Calculated properties

Q: What does HSE give for K₂Cd₂OSe₂ (C2/m, No. 12)?
A: The distance from oxygen to the closest atom in its first coordination shell is 2.110 Å and the maximum first-shell O–neighbour separation r_max is 2.110 Å.

Q: What does r²SCAN give for Bi2WO6 (Aea2) (-2.25% uniaxial strain along [010], other dimensions held) (remark: doubtful: two programs disagree under PBEsol)?
A: The distance from oxygen to the closest atom in its first coordination shell is 1.793 Å.

Q: What does HSE give for BaNb2O6 (C2/m)?
A: The distance from oxygen to the closest atom in its first coordination shell is 1.797 Å and the maximum first-shell O–neighbour separation r_max is 2.190 Å.

Task: estimate the r²SCAN result for GaNbO4 (C2/m).
Answer: distance from oxygen to the closest atom in its first coordination shell 1.795 Å and maximum first-shell O–neighbour separation r_max 2.188 Å

Q: What does r2SCAN+D3(BJ) give for MgSnO₃ (magnesium metastannate) (P2₁/m, No. 11)?
A: The distance from oxygen to the closest atom in its first coordination shell is 1.937 Å and the maximum first-shell O–neighbour separation r_max is 2.192 Å.

Task: estimate the HSE result for wolframite-type zinc molybdate.
Answer: distance from oxygen to the closest atom in its first coordination shell 1.756 Å and maximum first-shell O–neighbour separation r_max 2.178 Å